DFT results

AlAs₄Ga₃ (space group Cm), Cd_Al (site 1 of 2), 1 out of 4 by DFT-LDA (remark: doubtful: it includes the strain energy of another functional's geometry) => substitution energy E_sub 1.5 eV
In₄SSe₂Te (space group P3m1), Sb_Se (site 2 of 2), 1 out of 8 by PBE+D3(BJ) => substitution energy E_sub 1.8 eV
ThTiB4 (space group Cmmm), Lu substituting for Th, 1 in 4 by r2SCAN meta-GGA => substitution energy E_sub 0.1 eV
Sn4Se7S (space group P3m1), Sb substituting for Se (site 3 of 3), 1 in 21 by r²SCAN+rVV10 (remark: doubtful: it includes the strain energy of another functional's geometry) => substitution energy E_sub 1.9 eV
GaK₃O₃ (space group C2/m, #12), substitutional rubidium on the potassium site (6-fold site), 1 in 12 by DFT (PBE) (remark: doubtful: it includes the strain energy of another functional's geometry) => substitution energy E_sub 0.3 eV
MoS₂TaTe₂ (space group P6̄m2), Sb_Mo, 1 out of 4 by PBE+D3(BJ) => substitution energy E_sub 3.4 eV
C₆Si₅Sn (space group Cm), B_C (site 4 of 6), 1 out of 12 by rVV10 (remark: doubtful: it includes the strain energy of another functional's geometry) => substitution energy E_sub 1.6 eV
In3GaAs4 (space group R3m), Sb substituting for As (site 4 of 4), 1 in 16 by r2SCAN meta-GGA => substitution energy E_sub 0.7 eV